Calculated properties

Task: estimate the r2SCAN meta-GGA result for B2 CuPd.
Answer: electronic density of states near the Fermi level (within about 0.4 eV) 0.985 states/eV per atom

Task: estimate the BEEF-vdW result for nickel-site magnesium (Mg(Ni)) in gamma′-trinickel aluminide (substitution level 1/24).
Answer: electronic density of states near the Fermi level (within about 0.4 eV) 0.960 states/eV per atom, spin polarization near the Fermi level -20.71 %, total magnetization of the cell 3.644 μ_B and largest on-site spin moment 0.266 μ_B

Q: What does AM05 give for Ge2Si3C2 [Cm]?
A: The electronic density of states near the Fermi level (within about 0.4 eV) is 0.154 states/eV per atom.

Task: estimate the r2SCAN meta-GGA result for Ba6IrO2 [C2/m].
Answer: electronic density of states near the Fermi level (within about 0.4 eV) 0.657 states/eV per atom

Q: What does DFT (PBEsol) give for SrPt2B [P3212]?
A: The electronic density of states near the Fermi level (within about 0.4 eV) is 0.362 states/eV per atom.

Q: What does DFT (PBEsol) give for Ge3Si2Sn [Cmc2_1]?
A: The electronic density of states near the Fermi level (within about 0.4 eV) is 0.136 states/eV per atom.

Q: What does rMS-RPBEl give for selenium-site tellurium (Te(Se)) (site 3 of 3) in Nb2S5Se3W2 [P1] (substitution level 1/6)?
A: The electronic density of states near the Fermi level (within about 0.4 eV) is 0.382 states/eV per atom.

Task: estimate the DFT (PBEsol) result for As2HfNi [Pnma].
Answer: electronic density of states near the Fermi level (within about 0.4 eV) 0.491 states/eV per atom, modulus of rigidity (Hill average) 61.42 GPa, polycrystalline Young's modulus (Hill) 159.5 GPa, VRH Poisson's ratio 0.298, polycrystalline longitudinal sound velocity 4.635 km/s and transverse wave speed cT in a polycrystalline solid 2.484 km/s

Task: estimate the r2SCAN+SOC result for Ru5PdGa6 [C2/m].
Answer: electronic density of states near the Fermi level (within about 0.4 eV) 0.563 states/eV per atom

Q: What does r2SCAN meta-GGA give for HfSe8TaZr2 [C2/m]?
A: The electronic density of states near the Fermi level (within about 0.4 eV) is 0.290 states/eV per atom.

Q: What does HISS give for Ca2AgAuPb4 [P-4m2]?
A: The electronic density of states near the Fermi level (within about 0.4 eV) is 0.373 states/eV per atom.

Task: estimate the HSE06 hybrid DFT result for a neutral Mo-on-W antisite in NbW2Mo5 [I4/mmm] (32-atom cell).
Answer: electronic density of states near the Fermi level (within about 0.4 eV) 0.389 states/eV per atom

Q: What does r2SCAN meta-GGA give for silicon-site gallium (Ga(Si)) (site 1 of 3) in Ca2Pt3Si4Zn [C222] (substitution level 1/12)?
A: The electronic density of states near the Fermi level (within about 0.4 eV) is 0.375 states/eV per atom.

Q: What does DFT-LDA give for Rh2Sn4Zn [R-3m]?
A: The electronic density of states near the Fermi level (within about 0.4 eV) is 0.451 states/eV per atom.

Task: estimate the r2SCAN meta-GGA result for iron-site aluminum (Al(Fe)) in L10 FeNi (substitution level 1/16).
Answer: electronic density of states near the Fermi level (within about 0.4 eV) 0.601 states/eV per atom, spin polarization near the Fermi level -52.01 %, total magnetization of the cell 52.77 μ_B and largest on-site spin moment 2.951 μ_B

Task: estimate the HSE06 hybrid DFT result for a neutral Co-on-Fe antisite (site 4 of 5) in Fe5Co3Pt8 [Pm] (32-atom cell).
Answer: electronic density of states near the Fermi level (within about 0.4 eV) 0.312 states/eV per atom, spin polarization near the Fermi level -29.49 %, total magnetization of the cell 50.76 μ_B and largest on-site spin moment 3.574 μ_B

Q: What does HSE06 hybrid DFT give for titanium-site niobium (Nb(Ti)) (next to 2 As, 3 Ga and 10 Ti) in As3Ga3Ti10 [P-62m] (substitution level 1/20)?
A: The electronic density of states near the Fermi level (within about 0.4 eV) is 0.459 states/eV per atom.

Q: What does revTPSS give for chromium-site iron (Fe(Cr)) (site 2 of 4) in Cr8GaTa3 [P3m1] (substitution level 1/24)?
A: The electronic density of states near the Fermi level (within about 0.4 eV) is 0.823 states/eV per atom.

Task: estimate the r2SCAN meta-GGA result for neutral antisite silver on the iridium sublattice (Ag(Ir)) in Ag3Co3CuIr [P-4m2] (32-atom supercell).
Answer: electronic density of states near the Fermi level (within about 0.4 eV) 0.632 states/eV per atom, spin polarization near the Fermi level -59.67 %, total magnetization of the cell 25.98 μ_B and largest on-site spin moment 2.076 μ_B

Q: What does WC give for N6TaTi5 [C2/m]?
A: The electronic density of states near the Fermi level (within about 0.4 eV) is 0.440 states/eV per atom.

Q: What does r2SCAN meta-GGA give for Bi2Hf6Hg [P-62m]?
A: The electronic density of states near the Fermi level (within about 0.4 eV) is 0.508 states/eV per atom.

Q: What does DFT (PBEsol) give for titanium-site zirconium (Zr(Ti)) (site 1 of 3) in HfN5Ti5 [C2/m] (10% Zr substitution)?
A: The electronic density of states near the Fermi level (within about 0.4 eV) is 0.452 states/eV per atom.

Q: What does r2SCAN meta-GGA give for a neutral vacancy on the rhodium sublattice (V(Rh)) (site 1 of 2) in AuRh3Y4 [P4/mmm] (32-atom supercell)?
A: The electronic density of states near the Fermi level (within about 0.4 eV) is 0.572 states/eV per atom.

Task: estimate the r2SCAN+SOC result for a neutral vacancy on the antimony sublattice (v(Sb)) (next to 10 Ti) in Sb5Ti10V [C2] (32-atom supercell).
Answer: electronic density of states near the Fermi level (within about 0.4 eV) 0.956 states/eV per atom